Computed values

Calculations on CoNiCu2 in No. 123 with MACE-MPA-0 (machine-learned potential) yield an enthalpy of formation of 0.13 eV per atom.
Calculations on Mg2Cd2Zn2Te5S in C2 with SevenNet-0 (machine-learned potential) yield an enthalpy of formation of -0.67 eV per atom.
With DFT (r2SCAN), we obtain for Mg2Rb2H4ClF in No. 139 an enthalpy of formation of -1.11 eV per atom.
Calculations on LaYSc2Au4Si4 in C2/m with vdW-DF2 yield an enthalpy of formation of -0.61 eV per atom.
Calculations on RbScZnBr6 in P312 with DFT (LDA) (remark: doubtful: it includes the strain energy of another functional's geometry) yield an enthalpy of formation of -1.71 eV per atom.
Calculations on potassium calcium bromide (KCaBr3) in No. 148 with r2SCAN+rVV10 yield an enthalpy of formation of -2.36 eV per atom.
With hybrid DFT (HSE06), we obtain for CdPb3SeTe3 in No. 38 an enthalpy of formation of -0.48 eV per atom.
With vdW-DF-C09, we obtain for Al4Te2SeS in No. 160 an enthalpy of formation of -0.56 eV per atom.
Calculations on Zn3Mg2O5 in No. 139 with DFT (LDA) (remark: doubtful: it includes the strain energy of another functional's geometry) yield an enthalpy of formation of -2.29 eV per atom.
Calculations on Al4NP2As in No. 115 with WC (remark: doubtful: it includes the strain energy of another functional's geometry) yield an enthalpy of formation of -0.59 eV per atom.
With hybrid DFT (HSE06), we obtain for Tl2Au4SbBi in No. 69 (remark: doubtful: it includes the strain energy of another functional's geometry) an enthalpy of formation of 0.03 eV per atom.
Calculations on Al4RhRu3 in No. 47 with OFR2 yield an enthalpy of formation of -0.77 eV per atom.
Calculations on AgRu2 in P63/mmc with DFT (PBEsol) yield an enthalpy of formation of 0.30 eV per atom.
With r2SCAN+D3(BJ), we obtain for In3P2N in I-4m2 (remark: doubtful: it includes the strain energy of another functional's geometry) an enthalpy of formation of -0.17 eV per atom.
With DFT (r2SCAN), we obtain for Pt2CuGe in Cmmm an enthalpy of formation of -0.20 eV per atom.
With DFT (LDA), we obtain for Sc2ZnSeS3 in No. 8 an enthalpy of formation of -1.42 eV per atom.
With DFT (PBEsol), we obtain for Sc3Pd2Au in P4/mmm an enthalpy of formation of -0.87 eV per atom.
Calculations on SnOsTaLi in No. 216 with MS0 yield an enthalpy of formation of -0.34 eV per atom.
With r2SCAN+SOC, we obtain for Al2Cu4TiHf in No. 187 an enthalpy of formation of -0.32 eV per atom.
Calculations on rubidium triiodoplumbate (RbPbI3) in No. 140 with DFT (LDA) (remark: doubtful: it includes the strain energy of another functional's geometry) yield an enthalpy of formation of -1.23 eV per atom.
Calculations on vacancy-ordered double perovskite rubidium hexabromotellurate(IV) in No. 225 with DFT (PBEsol) yield an enthalpy of formation of -1.22 eV per atom.
Calculations on γ-trigermanium tetranitride with PET-OMat-S (machine-learned potential) yield an enthalpy of formation of 0.00 eV per atom. In the lab, Ge3N4 (phase not stated) shows a formation enthalpy of -15.7 kcal/mol (298 K).
Calculations on PtNb in No. 123 with DFT (LDA) yield an enthalpy of formation of -0.70 eV per atom.
With DFT (PBEsol), we obtain for LaRu2Ga2 in I4/mmm an enthalpy of formation of -0.39 eV per atom.